| Crystal | Symmetry | System | Method | Remark | Result |
|---|---|---|---|---|---|
| MgO | Fm-3m | N on O's site next to N on O's site, in its lowest form at each charge | HSE | the supercell may bias an open shell's anisotropy; not checked against measurements | (+3/+2) charge transition level above the VBM at -1.5% hydrostatic volume change 1.237 eV; (+3/+2) charge transition level above the VBM at +1.5% hydrostatic volume change 1.467 eV; (+3/+2) transition level above the valence band maximum under -2% biaxial (001) in-plane strain, for the lowest-energy orientation 1.070 eV; (+3/+2) transition level above the valence band maximum under +2% biaxial (001) in-plane strain, for the lowest-energy orientation 1.467 eV; (+3/+2) charge transition level above the VBM at -1% strain under uniaxial stress along [110], most favorable defect orientation 1.209 eV; (+3/+2) charge transition level above the VBM at +1% strain under uniaxial stress along [110], most favorable defect orientation 1.279 eV |
| HfS2:Ta (space group P-3m1) with Ta substituting 11.1% of Hf, [Ta_Hf] = 1.7×10²¹ cm⁻³ | - | bulk layered crystal, periodic array of neutral dopants, at the undoped r2SCAN+rVV10 lattice, no spin-orbit coupling | LAK on r²SCAN+rVV10 geometries | not checked against measurements | dopant-induced energy shift of the lowest level arising from conduction-band-edge splitting in the majority-spin channel -0.361 eV; spectral weight carried by the lowest component of the split majority-spin conduction band edge 74 %; change in energy on doping of the second-lowest component of the split majority-spin conduction band edge 0.399 eV; spectral weight of the second-lowest component of the split conduction band edge, spin majority 22 % |
| zinc-blende GaP | F-43m | N on P's site next to a vacancy of P, charge +3, Cs symmetry, local vibrational mode: the highest of 3, mainly a stretch of Ga-N | HSE06 at r²SCAN's lattice | - | ω_harm (64-site cell, 1 k-point) 582 cm^-1 |
| Sc-site Ru at the commensurate Al3Sc(111)/TaN(0001) heterointerface, with TaN in the WC structure type and Ta-terminated | - | one solute atom per 0.87 nm², matched at 1:4 surface cells, rotated by 0°, TaN strained by -1.6% and -1.6% | r²SCAN | not checked against measurements; an idealized interface, with no sites tried inside the TaN; the host has moments that may be an artifact; the conductor would break within itself first | surface segregation energy from a substitutional site in bulk Al3Sc to the TaN fracture surface (negative if favorable) 0.73 eV |
| ordered Hf0.5Zr0.5O2 | Pc | Pt_Hf defect, polar orthorhombic phase, Hf and Zr in alternate (001) planes, charge +1, spin 1/2, about C1 symmetry, nucleus: O with 1 Pt at 2.03 Å, 2 Zr at 2.13 to 2.28 Å and 1 Hf at 2.47 Å, 3.16 Å from the atom with the most spin | r²SCAN on HSE06 geometries | - | ¹⁷O C_Q -6.38 MHz; Voronoi spin population of the atom 0.055 electrons |
| monoclinic zirconium oxide | - | Cl_O-Mg_Zr pair, charge -2, spin 1/2, on the O site with 3 Zr at a mean 2.09 Å, about C1 symmetry, nucleus: Zr with 7 O at 2.07 to 2.27 Å, 3.18 Å from the atom with the most spin | r²SCAN on HSE06 geometries | not checked against measurements | ⁹¹Zr quadrupole coupling constant C_Q -10.5 MHz |
| reaction Pt(CH3)3(Cp)* → Pt(CH3)3* + (Cp)* on Si-terminated PtSi(011) (axes b < a < c) precovered with 2.5 H per nm² | - | 1.58 nm² cell | harmonic transition-state theory on rev-vdW-DF2 | this method missed its lab check on clean surfaces' barriers; the path may rise further; any barrier to entering the layer is left out; only an estimate, as no saddle converged; may be too fast, as any rise to the separated fragments isn't counted | decadic logarithm of the reactive sticking coefficient at 300 °C in the absence of blocking by the layer -1.1 |
| polar orthorhombic (Pca21) Hf0.5Zr0.5O2 with Sr on 6.25% of the cation sites and Ta on 12.5% of the cation sites | - | stress-free, one quasi-random Hf13Zr13Ta4Sr2O64 cell, single domain, axis 1 the long one and 3 along the polarization as counted from fluorite | r²SCAN | not checked against measurements | elastic modulus C11 293 GPa; elastic modulus C22 369 GPa; elastic modulus C33 380 GPa; elastic modulus C23 128 GPa; elastic modulus C13 92 GPa; elastic modulus C12 116 GPa |
| niobium disilicide | P6222 | vacancy-mediated migration of Sb, on Si's site, paired with a vacancy of Si | optB86b-vdW on r²SCAN geometries | not checked against measurements | solute–vacancy binding energy (positive = attractive) 0.63 eV |
| amorphous oxide with a metal composition of In:Ga:Zn = 2:1:3 | - | O atom (bonded to 2 In and 1 Ga at 1.86 to 2.22 Å), defect-free, quenched sample 4 | r²SCAN | such values missed their lab check; a learned potential made the glass | electric quadrupole coupling constant C_Q of the O-17 nucleus 3.83 MHz; quadrupolar asymmetry parameter η_Q 0.53 |
| polar Pca2₁ ZrO2 with cation-site fractions of 6.25% Ca and 6.25% Mo | - | stress-free, one quasi-random Zr28Ca2Mo2O64 cell | GGA-PBEsol | not checked against measurements | average high-frequency dielectric constant ε_∞ 5.69 |
| ordered Ga0.125Al0.875N | Cm | Li_Al defect, an ordered alloy, on the 2a site with 4 N neighbours at a mean 1.90 Å | r²SCAN | this charge state isn't settled | Bader charge of the Li atom in charge state +4 0.86 e |
| bare TiN(100) | - | surface Ti atom (bonded to 5 N, and to C of the adsorbate; 0.1 Å above the adsorbate-free surface's top heavy atom) beside the adsorbed product of the step ZnEt2 → ZnEt* + Et*, coverage 0.86 per nm² | r²SCAN ΔSCF on r²SCAN+rVV10 geometries | its lab check passed, but had no case like this; its calibration, in a metal, may not carry over; the product may have lower forms | Ti 2p3/2 BE (vs. E_F, one-point calibration to experiment) 455.11 eV |
| magnesium-containing Σ = 3 (111)[1-10] symmetrical tilt (coherent twin) boundary in face-centred cubic Al | - | 1.21 solute atoms per nm² | RPBE | the same calculation in r2SCAN missed its lab check; the solute's site lies off the boundary plane | min. E_seg, E(most stable segregation site) − E(most stable site in bulk Al) -0.03 eV |
| second intermediate in the aqueous cleavage of the Si-Si bond of SiH(NH2)2-SiH3 (a cluster model of silicon-rich nitride) by water | - | 3 further explicit waters, in pure water, associative path; at this point: adduct | ωB97M-V/SMD//B3LYP-D4 | - | Wiberg bond index of the Si–Si bond to the leaving group 0.92; intrinsic atomic orbital partial charge on the central silicon atom 1.14 e; IAO atomic charge on the departing Si atom 0.30 e; bond order (Wiberg) of the new Si–O linkage 0.79 |
| an extra Zn atom in amorphous Na2Si2O5 | - | Fermi level at mid-gap | DD-PBE0 on r²SCAN geometries | not checked against measurements; a learned potential made the glass | q of the most stable charge state 2 e |
| gallium(III) arsenide | - | Si_i defect, in the lowest form on its migration path | r²SCAN | a rival form or path lies close; this method missed its lab check | algebraically smallest eigenvalue of P_ij, the elastic dipole tensor, in the 0 charge state (positive if the crystal expands) 7.3 eV; second-largest principal component of the elastic dipole tensor for charge state 0 (positive if the defect expands the lattice) 9.4 eV; largest principal value of the elastic dipole tensor in charge state 0 (positive for lattice expansion) 20.2 eV |
| boron nitride | F-43m | Ca_B defect, in the growth that favours it most, with chemical potentials relative to the elements of -1.61 eV for Ca and -1.6 eV for B | r²SCAN with HSE06 band edges + a polaron self-interaction correction | not converged with the cell's size; not checked against measurements | formation energy (charge 0, Fermi level at VBM) 11.16 eV |
| alpha-aluminium oxide | - | C_O-C_O pair, charge -1, spin 1/2, about C1 symmetry, nucleus: Al with 5 O at 1.85 to 2.05 Å and 1 C at 1.94 Å, 1.94 Å from the atom with the most spin | r²SCAN on HSE06 geometries | - | quadrupole coupling constant C_Q(²⁷Al) -13.8 MHz; Voronoi spin population of the atom 0.005 electrons |
| chlorine-doped ZnTe (F-43m) with a dopant concentration of 2.8×10²⁰ atoms/cm³ (1.56% of the tellurium replaced) | - | periodic array of neutral dopants, at the undoped r2SCAN+rVV10 lattice, no spin-orbit coupling | r²SCAN | not checked against measurements | change in VBM energy due to doping, with the host atom cores as reference -0.031 eV; retained spectral weight at the valence band maximum (VBM) 97 %; Cl contribution to the valence band maximum 0.2 %; doping-induced conduction band edge shift (aligned at the host cores) -0.211 eV; spectral weight retained by the conduction band edge 63 %; chlorine character of the conduction band edge 3.3 % |
| oxygen vacancy with an added chlorine atom near the interface of Al2O3 deposited on Al0.25Ga0.75N(0001) | - | 0.8 Å into the amorphous Al2O3 from interface 1, the Ga face, (0001), of Al0.25Ga0.75N against Al2O3 | HSE | one site in one model | net spin magnetic moment in charge state +1 0.00 Bohr magnetons; nearest-neighbor distance of the Cl atom, to Ga, charge state +1 2.217 Å; intrinsic atomic orbital (IAO) partial charge of Cl in charge state +1 0.00 e |
| solid Ag3(C5BrF6N2)3 (C5BrF6N2 has SMILES FC(F)(F)c1n[n-]c(C(F)(F)F)c1Br) | - | molecular crystal, space group Pbca, 8 formula units per primitive cell | rev-vdW-DF2 | - | average Ag-N bond distance 2.095 Å; minimum intermolecular F–C distance 2.98 Å; minimum intermolecular Br–F distance 3.09 Å; minimum intermolecular F–N distance 2.92 Å; minimum intermolecular Ag–F distance 3.04 Å |
| bare Si(100), with buckled dimers (p(2×2)) | - | one impact of a neutral 25 eV Kr atom, incident along the normal, on a line that passes 1.79 Å from Si at the top and 0.84 Å from Si 1.4 Å below the top, slab at 0 K, depths below the host's highest atom, negative above it | r²SCAN molecular dynamics | one trajectory, not a mean | potential energy change ΔV at 50.7 fs along the trajectory 7.63 eV; potential energy change ΔV at 57.9 fs along the trajectory 8.39 eV; potential energy change ΔV at 125.9 fs along the trajectory 15.72 eV; potential energy change ΔV at 251.9 fs along the trajectory 14.78 eV; potential energy change ΔV at 347.9 fs along the trajectory 11.75 eV; potential energy change ΔV at 419.9 fs along the trajectory 9.48 eV |
| aqueous cleavage of the Si-As bond of SiH2(OH)-AsH2 (a cluster model of arsenic-doped silicon) by acid hydrolysis with H3O⁺ | - | 3 further explicit waters, etchant at 1 mol/L, associative path | ωB97M-V/SMD//B3LYP-D4 | this method missed its lab check; no saddle was found, so a constrained structure stands in for it; in ωB97M-V/SMD it lies below a neighboring minimum, so is no barrier from that side; probably too high, as the hydronium must stay beside the bond | ΔG(separated reactants → transition state 2) for forming the Si–O bond at 25 °C 62.7 kJ mol⁻¹ |
| interstitial hydrogen in amorphous gallium tin oxide (Ga:Sn = 1:1) | - | - | r²SCAN | a learned potential made the glass; not checked against measurements; in r2SCAN it would probably ionise first at some sites | lowest single-hop barrier, standard deviation over sites (q = -1, H moves among the metals) 0.57 eV |
| ferroelectric lithium metatantalate | - | Fe_i defect | HSE | a lower state may be missing; less sure for a partly filled d or f shell; the host's gap is unsure; the guest may have taken a host atom's site; this method missed its lab check | (0/+1) level relative to the valence band maximum 5.31 eV; (0/+1) level's depth below the conduction band minimum 0.12 eV |
| Al(CH3)2Cl* → Al(CH3)2* + Cl* on a CoAl(110) slab (Al/Co-terminated) with a preadsorbed Cl coverage of 6.6 nm⁻² | - | 0.91 nm² cell | harmonic transition-state theory on r²SCAN+rVV10//rev-vdW-DF2 | the same calculation in rev-vdW-DF2 missed its lab check on clean surfaces' barriers; the energy of spin polarization is rev-vdW-DF2's; the program warned about an electronic state; the layer rearranges into a higher form than its reference, and a lower one may exist; any barrier to entering the layer is left out; no saddle, and the path may rise further; the slab's lower magnetic state isn't used; may be too fast, as any rise to the separated fragments isn't counted | decadic logarithm of the reactive sticking coefficient at 300 °C in the absence of blocking by the layer -7.3 |
| reaction of HF with SiF3–OSiH3 (model compound for SiO2) that cleaves the Si–O linkage in aqueous solution | - | 4 further explicit waters, etchant at 1 mol/L, associative path | r²SCAN-D4/SMD//B3LYP-D4 | this method missed its lab check | Gibbs free energy barrier at 25 °C (largest rise from the reactants or any preceding minimum) 25.5 kJ mol⁻¹; log10 of the pseudo-first-order Eyring rate constant per bond in s⁻¹ at 25 °C and 1 mol/L etchant 8.3 |
| amorphous ternary oxide containing indium and gallium in a mole ratio of 1 to 2 | - | Ga atom (bonded to 4 O; 3.75 Å from the defect) at an O vacancy (charge +2; the missing O was bonded to 2 In and 1 Ga; nearest metals Ga at 2.0 Å, In at 2.1 Å, In at 2.5 Å, In at 3.0 Å and In at 3.2 Å) | LAK on r²SCAN geometries | such values missed their lab check; a learned potential made the glass; the sign means little, as η is near 1 | ⁷¹Ga quadrupolar coupling constant C_Q -17.6 MHz |
| zero-bias junction of w-Ga0.67Sc0.33N(0001) with N-terminated HfN(111) on both sides | - | 8 cation planes thick, ordered alloy with zigzag chains of the rarer cation, rock-salt HfN strained to fit the film, abrupt single-domain model, at the interface that the polarization points toward | r²SCAN+rVV10 | not checked against measurements; an electrode reconstructed | number of contacts per unit area between film Ga and electrode N atoms 7.0 per nm²; smallest interatomic separation between film-side Ga and electrode-side N 1.98 Å; avg. contact length, film Ga to electrode N 1.98 Å; number of contacts per unit area between film Sc and electrode N atoms 3.5 per nm²; smallest interatomic separation between film-side Sc and electrode-side N 2.12 Å; avg. contact length, film Sc to electrode N 2.12 Å |
| V_O filled by one H in amorphous In-Ga-O, In:Ga = 2:1 | - | - | r²SCAN | a learned potential made the glass; not checked against measurements; in r2SCAN it would probably ionise first at some sites | site-to-site standard deviation of the minimum single-hop barrier from metal-bound H to a hydroxyl, q = +1 0.38 eV |
| cyclo[CH(SiCl3)CHCHCHCH] adsorbed on a Si/Ti-terminated C54-TiSi2(131) slab (axes a < b < c) | - | - | rev-vdW-DF2 | this method missed its lab check; some starts fell apart, so it may be short-lived | adsorbate binding energy (negative = attractive) -1.90 eV; formation energy ΔE_f with respect to gaseous HCl, SiH4, CH4 and H2 1.54 eV |